First-principles data

compound  symmetry  method  calculated bandgap [eV]
Cu₂SnSiF₁₂  P-1  PBEsol+DMFT  6.27